Computed values

m-phase HfO2(001) contacted on both sides by Ti3AlC(001), Al atom (bonded to 12 Ti at 2.82 to 3.06 Å; 4.1 Å into the electrode from the electrode's outer plane) in a stack; LAK ΔSCF on r2SCAN geometries (remark: atoms' shifts narrowly missed their lab check; one small model of the interface; the stack's own moments are left out); core-level Al 2p binding energy (from the Fermi level, calibrated to one measured line): 72.18 eV
amorphous Al2O3 between Pt(111) electrodes, Al atom (bonded to 3 O at 1.74 to 1.78 Å and 1 Pt at 2.45 Å; 2.1 Å into the amorphous Al2O3 from the electrode's outer plane) in a stack; PBEsol ΔSCF on r2SCAN geometries (remark: atoms' shifts narrowly missed their lab check; one small model of the interface; the oxide's binding energies are probably too high); core-level Al 2p binding energy (from the Fermi level, calibrated to one measured line): 73.05 eV